DFT (r2SCAN) gives a Hᵢ-Be_Ga pair in CuAu-I ordered In₀.₅Ga₀.₅As (In and Ga in alternate (001) planes (the real alloy is mostly random), charge 0, Cs symmetry, local vibrational mode: the highest of 6, mainly a stretch of As-H) (remark: the cell may be too small) an anharmonic fundamental wavenumber without mode coupling of 1947 cm-1, a first overtone ν02 (anharmonic) of 3823 cm-1, an anharmonic v = 0 → 1 transition wavenumber on deuteration (H → D) of 1402 cm-1, a frequency ratio r = ω_H/ωD including anharmonicity of 1.388 and a relative anharmonic shift from the harmonic wavenumber of -4.5 %. harmonic transition-state theory on r2SCAN+rVV10//rev-vdW-DF2 gives the reaction Al(CH3CH(CH2)CH3)2(iPr-amd)* → Al(CH3CH(CH2)CH3)(iPr-amd)* + CH3CH(CH2)CH3* on Al/Cu-terminated η2-CuAl(001) (axes b < c < a) (iPr-amd: N,N'-diisopropylacetamidinate) (remark: the same calculation in rev-vdW-DF2 missed its lab check on barriers) a lg(k_fwd/s⁻¹) at 200 °C of 11.8, a lg(k_fwd/s⁻¹) at 300 °C of 12.2, a lg(k_fwd/s⁻¹) at 400 °C of 12.4, a log10 of the reverse rate constant in s⁻¹ at 300 °C, per site at unit coverages of 1.6 and a log10 of the reactive sticking probability at 300 °C of 0.0.